Calculated properties

Calculations on a (100) slab of Ca₃NdCu₂Al₂O₁₀ (P2₁, monoclinic) with r2SCAN meta-GGA yield a surface energy of 1.39 J/m2.

Calculations on the (012) surface of Tl2NiAs4Se8 (P-1) (no spin) with r²SCAN+rVV10 yield a surface energy of 0.21 J/m2.

With r²SCAN+rVV10, we obtain for a (11-20) slab of Ba₃CaTe₂S₃ (P6₃/m, hexagonal) a surface energy of 0.52 J/m2.

Calculations on a (001) slab of K₄Tl₈La₄SeS₁₁ (Pm, monoclinic) with r²SCAN+rVV10 yield a surface energy of 0.19 J/m2.

Calculations on a (110) slab of ZnMnS₂ (zinc manganese sulfide) (Pna2₁, orthorhombic) with r2SCAN meta-GGA yield a surface energy of 0.53 J/m2.

With r2SCAN meta-GGA, we obtain for a (010) slab of Bi₃Rh₃O₁₁ (bismuth rhodium oxide) (Pmn2₁, orthorhombic) a surface energy of 0.93 J/m2.

Calculations on a (10-10) slab of Hg₅CdS₆ (mercury cadmium sulfide) (P31m, trigonal) with r2SCAN meta-GGA yield a surface energy of 0.17 J/m2.

With r2SCAN meta-GGA, we obtain for a (201) slab of Pb₂BiIn₃S₈ (lead bismuth indium sulfide) (C2/m, monoclinic) a surface energy of 0.23 J/m2.

Calculations on a (11-1) slab of Ca₂(O₂)F₂ (P-1, triclinic) with r²SCAN+rVV10 yield a surface energy of 0.70 J/m2.

With GGA-PBEsol, we obtain for a (001) slab of Hf₃TiN₄ (hafnium titanium nitride) (I4/mmm, tetragonal) a surface energy of 1.63 J/m2.

With GGA-PBEsol, we obtain for a (211) slab of YPd₃O₄ (yttrium palladium oxide) (Pm-3n, cubic) a surface energy of 1.03 J/m2.

Calculations on the (111) surface of In2O3 (Pbcn) with r2SCAN meta-GGA yield a surface energy of 1.47 J/m2.

With r²SCAN+rVV10, we obtain for a (0001) slab of Li₄Ca(O₂)₃ (P-6c2, hexagonal) a surface energy of 0.44 J/m2.

With r²SCAN+U, we obtain for a (011) slab of beta-chromic phosphate (Cmcm, orthorhombic) a surface energy of 1.25 J/m2.

Calculations on a (10-11) slab of barium polonide (P6₃/mmc, hexagonal) with r²SCAN+rVV10 yield a surface energy of 0.56 J/m2.

With r²SCAN+rVV10, we obtain for a (0001) slab of BiMgSe₂ (bismuth magnesium selenide) (R-3m, rhombohedral) (remark: perhaps lowered by a distortion) a surface energy of 0.35 J/m2.

Calculations on the (001) surface of HfTaZnGa4Si (Pmm2) with r2SCAN meta-GGA yield a surface energy of 1.40 J/m2.

With r2SCAN meta-GGA, we obtain for a (010) slab of SnGe₇B₂₄ (Cm, monoclinic) a surface energy of 1.81 J/m2.

Calculations on the (102) surface of AgAlSi2As2P2 (P-4) with r2SCAN meta-GGA (remark: may be polar) yield a surface energy of 0.71 J/m2.

With r²SCAN+rVV10, we obtain for the (211) surface of CdGa2SnP4 (I-42m) a surface energy of 0.98 J/m2.

With r2SCAN meta-GGA, we obtain for the (101) surface of ZnTaO3 (P-1) a surface energy of 0.74 J/m2.

With r²SCAN+rVV10, we obtain for a (210) slab of In₃GaN₄ (indium gallium nitride) (Pmn2₁, orthorhombic) a surface energy of 1.70 J/m2.

With r2SCAN meta-GGA, we obtain for the (001) surface of CsZnGaTe3 (C2/c) a surface energy of 0.15 J/m2.

Calculations on a (20-21) slab of Co-Ni compound Co₃Ni (P6₃/mmc, hexagonal) with r2SCAN meta-GGA yield a surface energy of 2.57 J/m2.